DFT results

The (110) surface of AgInSn (space group F-43m) (9.3 Å film) was studied in PBEsol (remark: doubtful), where its work function φ equals 4.3 eV. Within HSE06, a neutral O interstitial in AgGa2Se4 (space group P-42m) (28-atom cell, from the pure elements) (remark: doubtful: it includes the strain energy of another functional's geometry) is found to have a formation energy of -1.2 eV. The (101) surface of tetragonal Al4Cr2Zr (space group I4/mmm, No. 139) (11.8 Å thick layer) was studied in r2SCAN, where its work function φ equals 4.6 eV. cubic Ir2Ba (space group P4332, No. 212) was studied in r2SCAN, where its length of lattice vector a equals 6.745 Å. Within PET-OMat-S (machine-learned potential), orthorhombic Sn3Ag12Sb (space group Fmm2, No. 42) is found to have a polycrystalline transverse sound velocity of 1.359 km s⁻¹ and a Debye temperature from elastic constants of 169.8 K. Within HSE06, a Ge atom occupying a Si lattice site in tetragonal Pd5Y2Si2 (space group P4/mmm, No. 123) (substitution level 1/8) is found to have a substitution energy of 0.4 eV. The (001) surface of Nb5Ru6Pd (space group Immm) (6.4 Å film) was studied in PBEsol, where its mean density of states in a window of roughly ±0.2 eV centred on E_F equals 1.033 states/eV per atom. Within r2SCAN+SOC, orthorhombic SrLi2AsH (space group Cmcm, No. 63) (remark: doubtful: it includes the strain energy of another functional's geometry) is found to have a formation enthalpy of -0.9 eV atom⁻¹.